Computed values

## α-cristobalite SiO2(101) with 4.9 single silanols per nm², N atom (in C10H26HfN3; bonded to 2 C and Hf; one of 2 alike) of the adsorbed product of the step O-Hf(NEt2)3* → O-Hf(NHEt)(NEt2)2* + CH2=CH2 (earlier: Hf(NEt2)4 binds at O-H and loses NEt2 as HNEt2), coverage 0.61 per nm²
HSE06 ΔSCF on r2SCAN+rVV10 geometries results
remark: its lab check passed, but had no case like this; the product may have lower forms
BE(N 1s) relative to E_vac of the surface prior to adsorption (single-line experimental calibration): 402.71 eV

## adsorbate-free β-Si₃N₄(0001), surface N atom (bonded to 3 Si, and to Al of the adsorbate; level with the adsorbate-free surface's top heavy atom) beside intact adsorbed AlMe3, at a coverage of 0.67/nm²
PBEsol ΔSCF on r2SCAN+rVV10 geometries results
remark: its lab check passed, but had no case like this; the surface is metastable, as it has a lower form; at best metastable, as a reacted form is lower
BE(N 1s) relative to E_vac of the surface prior to adsorption (single-line experimental calibration): 403.99 eV
XPS chemical shift of N 1s from the substrate component: 1.18 eV